Simulation summary

When Pb$_2$GaNbO$_6$ (P4/mmm) is calculated with HSE (remark: doubtful: it includes the strain energy of another functional's geometry), the E$_{form}$ is -1.9 eV atom⁻¹.